Simulation summary

Task: estimate the HSE06 hybrid DFT result for Fe3Ir2Ni6Pd (Pmm2) (at the lattice parameters of Fe3Co2PdNi6).
Answer: computed bandgap 0.00 eV

Task: estimate the GGA-PBEsol result for Cd6SSe4Te (P3m1).
Answer: formation energy per atom -0.52 eV atom⁻¹

Q: What does r2SCAN meta-GGA give for Ba5O14SrTi4 (Amm2) (at a pressure of 3 GPa)?
A: The length of lattice vector a is 5.610 Å, the cell parameter along the b axis is 5.610 Å, the c-axis length is 21.00 Å, the mass per unit volume is 5.979 g/cm3, the avg. NN distance rNN is 2.150 Å and the distance from barium to the closest atom in its first coordination shell is 2.638 Å.

Q: What does r2SCAN+rVV10 give for MoS4Se2Sn2 (C2/m) ((001)-plane biaxial strain: -2%)?
A: The length of lattice vector a is 19.09 Å, the cell parameter along the b axis is 3.523 Å, the c-axis length is 6.014 Å, the mass per unit volume is 5.087 g/cm3, the avg. NN distance rNN is 2.522 Å and the distance from selenium to the closest atom in its first coordination shell is 2.586 Å.